{"compound": "V2AuC", "space_group": "R-3m", "method": "mBEEF", "remark": "doubtful: it includes the strain energy of another functional's geometry", "formation energy [eV/atom]": -0.42}
{"compound": "GaRu5", "space_group": "Cmmm, #65", "method": "HSE", "formation energy [eV/atom]": 0.04}
{"compound": "TaNbCS2", "space_group": "C2/m", "method": "r²SCAN", "remark": "doubtful: it includes the strain energy of another functional's geometry", "formation energy [eV/atom]": -1.08}
{"compound": "Al2GaInSb4", "space_group": "Pmm2, #25", "method": "MS1", "formation energy [eV/atom]": -0.18}
{"compound": "TiNbCN", "space_group": "P21/m", "method": "r2SCAN+D3(BJ)-ATM", "formation energy [eV/atom]": -1.28}
{"compound": "SnTa2", "space_group": "I4/mmm, #139", "method": "PET-OMAD-S (machine-learned potential)", "formation energy [eV/atom]": -0.02}
{"compound": "RbFrSe4", "space_group": "C2/m, #12", "method": "r²SCAN", "remark": "doubtful: it relaxed to a cell whose proportions differ from the given one's by over 8%", "formation energy [eV/atom]": -0.72}
{"compound": "In5Li", "space_group": "P4/mmm, #123", "method": "MS-B86bl", "formation energy [eV/atom]": -0.10}
{"compound": "Sr2Ba2AsSe2I", "space_group": "P2/m, #10", "method": "r²SCAN", "formation energy [eV/atom]": -2.01}
{"compound": "Cd2Mg2SSe3", "space_group": "P3m1", "method": "LDA", "formation energy [eV/atom]": -0.93}
{"compound": "Tl2CdCl2", "space_group": "I4/mmm, #139", "method": "LDA", "remark": "doubtful: it includes the strain energy of another functional's geometry", "formation energy [eV/atom]": -0.54}
{"compound": "AgScSe2", "space_group": "P2/m, #10", "method": "LDA", "remark": "doubtful: it includes the strain energy of another functional's geometry", "formation energy [eV/atom]": -1.03}